[PET-OMAD-S (machine-learned potential)] Ca4La4IrRu (space group #139): θD from elastic constants = 170.6 K
[DFT (LDA)] Ca4As2ClI (space group #166): θD from elastic constants = 285.1 K
[DFT-PBEsol] Cs3K2LiSb2 (space group #166): θD from elastic constants = 132.8 K
[DFT-HSE06] Rh2ZnGe (space group #123): θD from elastic constants = 309.8 K
[WC] PdSb2 (space group #58): θD from elastic constants = 221.9 K
[DFT-PBEsol] SnSSe (space group #24): θD from elastic constants = 139.2 K
[DFT-PBEsol] K4HCl2Br (space group #10): θD from elastic constants = 220.8 K
[DFT-PBEsol] V2Mn (space group I4/mmm): θD from elastic constants = 562.1 K
[DFT-PBEsol] ZnScAlSSe3 (space group #1): θD from elastic constants = 203.4 K
[DFT-PBEsol] Rb4Se3S (space group P3m1): θD from elastic constants = 152.4 K
[DFT-HSE06] Zr4IrCu (space group #65): θD from elastic constants = 327.6 K
[DFT-r2SCAN] ScCuSe2 (space group #12): θD from elastic constants = 296.9 K
[DFT-HSE06] NaAgAlF6 (space group C2): θD from elastic constants = 276.6 K
[DFT-PBEsol] ordered Na1.5Li0.5Se (space group #115): θD from elastic constants = 258.4 K
[DFT-PBEsol] MgGaAl (space group #107): θD from elastic constants = 255.1 K
[DFT (LDA)] ordered BeS0.8Te0.2 (space group #119): θD from elastic constants = 577.1 K
[DFT-r2SCAN] Ba2Ni3Ga (space group #25): θD from elastic constants = 217.1 K
[DFT-PBEsol] La2AsTe (space group #123): θD from elastic constants = 249.4 K
[SG4] Ba2CN2Cl2 (space group #12): θD from elastic constants = 211.9 K
[DFT-PBEsol] BaAg2Zn (space group #166): θD from elastic constants = 187.4 K
[DFT-PBEsol] CsLuTe2 (space group #166): θD from elastic constants = 168.6 K
[SevenNet-0 (machine-learned potential)] InGaSe2 (space group P-1): θD from elastic constants = 131.8 K
[SevenNet-0 (machine-learned potential)] GdGa3O6 (space group #12): θD from elastic constants = 423.2 K
[DFT-PBEsol] Mo2VRh (space group #123): θD from elastic constants = 365.2 K
[BLYP] CsBrF2 (space group #194) (remark: doubtful: it relaxed to a cell whose proportions differ from the given one's by over 8%): θD from elastic constants = 77.90 K
[DFT-PBEsol] K2ZrH6 (space group #189): θD from elastic constants = 430.6 K
[DFT-HSE06] LaY3 (space group #187): θD from elastic constants = 219.0 K
[DFT-HSE06] ZrCuAl2 (space group #123): θD from elastic constants = 493.3 K
[DFT-PBEsol] Ca2ZrTiO6 (space group #12): θD from elastic constants = 665.3 K
[DFT-PBEsol] TaRu2Si (space group P4/mmm): θD from elastic constants = 418.7 K
[DFT-PBEsol] Be2Zn5S4Se3 (space group R3m): θD from elastic constants = 352.1 K
[DFT-HSE06] Rh2ZnSi (space group P4/mmm): θD from elastic constants = 404.3 K